First-principles data

Nb2Sn3S10 (C2/m), +3% shear strain between [010] and [100] by rVV10 → effective mass of electrons 1.61 m_0
tetragonal LiMgAsO4 (I-4, tetragonal) by HSEsol → V/N 12.9 Å³ per atom